Formula  Functional  Remark  Result
interface of KTaO3 with YAl0.25In0.75O3 grown on SrTiO3(001)  a dielectric-dependent hybrid with spin–orbit coupling  -  hole barrier from the first layer into the second -0.429 eV; theoretical first layer's gap 3.854 eV; theoretical second layer's gap 5.338 eV
LaGa0.25In0.75O3/KNbO3 on LaGa0.25In0.75O3(001)  a dielectric-dependent hybrid with spin–orbit coupling  -  hole barrier from the first layer into the second -0.161 eV; theoretical first layer's gap 4.912 eV; theoretical second layer's gap 2.751 eV
interface of GaSb with ZnMgTe (Zn fraction 0.9375) grown on GaSb(110)  HSE06 with spin–orbit coupling  -  hole barrier from the first layer into the second 0.852 eV; theoretical first layer's gap 0.593 eV; theoretical second layer's gap 1.993 eV
interface of In0.0625Al0.6875Ga0.25N with AlGaN (Al fraction 0.3125) grown on GaN(0001)  HSE06 with spin–orbit coupling  this method failed a lab check: barrier for holes  hole barrier from the first layer into the second -0.162 eV
interface of HgZnS (Hg fraction 0.4375) with Ge grown on Ge(110)  HSE06 with spin–orbit coupling  -  hole barrier from the first layer into the second -1.521 eV; theoretical first layer's gap 1.695 eV; theoretical second layer's gap 0.716 eV
interface of InAs with Hg0.125Cd0.3125Mg0.5625Se grown on InAs(110)  HSE06 with spin–orbit coupling  -  hole barrier from the first layer into the second 1.209 eV; theoretical first layer's gap 0.300 eV; theoretical second layer's gap 2.072 eV
Hg0.0625Zn0.9375S0.4375Se0.5625/Al0.375Ga0.625As on Ge(110)  HSE06 with spin–orbit coupling  -  hole barrier from the first layer into the second -0.945 eV; theoretical first layer's gap 2.260 eV; theoretical second layer's gap 1.813 eV
BaSnO3/YLuO3 on YLuO3(001)  a dielectric-dependent hybrid with spin–orbit coupling  -  hole barrier from the first layer into the second -1.036 eV; theoretical first layer's gap 3.351 eV; theoretical second layer's gap 6.357 eV